First-principles data

* Si4Ge3Sn in P3m1, neutral Si vacancy (next to 4 Si), 32-atom cell, from the pure elements: r2SCAN meta-GGA E_f 2.79 eV
* S2SeZn3 in Cc: DFT-LDA calculated direct band gap 1.826 eV
* NaLi3Cl4 in Pm-3m: BLYP ⟨ε_∞⟩ 2.794, long-wavelength refractive index n_∞ averaged over polarisation directions 1.671, extraordinary minus ordinary refractive index 0.000
* BiGa2O6Sc in R3: DFT (PBEsol) mass density 7.165 g/cm3, average distance from each atom to its closest neighbor 2.002 angstrom, unit-cell edge length a 5.355 angstrom, c lattice constant 13.70 angstrom, average distance from Ga to its 6 nearest neighbors 2.015 angstrom